{"formula": "CdHg2Zn3O6", "sg": "Cm", "case": "-1.5% biaxial strain in the (100) plane", "xc": "PBEsol", "lattice constant a [Å]": 19.01, "lattice constant b [Å]": 3.299, "lattice constant c [Å]": 5.335, "density [g/cm³]": 7.996, "mean distance to the nearest neighbour [Å]": 2.032, "shortest distance from Cd to its first shell of neighbours [Å]": 2.154}
{"formula": "GeSiO4", "sg": "Cmmm", "xc": "PET-OMat-S (machine-learned potential)", "volume [Å³/atom]": 8.9}
{"formula": "lithium tellurite", "sg": "Cc", "xc": "MACE-MPA-0 (machine-learned potential)", "shear modulus (Hill average) [GPa]": 24.71, "Young's modulus (Hill average) [GPa]": 63.52, "Poisson's ratio (Hill average)": 0.285, "longitudinal speed of sound in a polycrystal [km/s]": 4.510, "transverse speed of sound in a polycrystal [km/s]": 2.472, "elastic Debye temperature [K]": 349.2}
{"formula": "fluorite calcium difluoride", "xc": "PBEsol", "density [g/cm³]": 3.248, "mean distance to the nearest neighbour [Å]": 2.349, "lattice constant a [Å]": 5.425, "mean distance from the Ca site to its 8 nearest neighbours [Å]": 2.349, "measured": "density 3.18 g/cm³ (CaF2 type), a = 5.46 Å (cubic)"}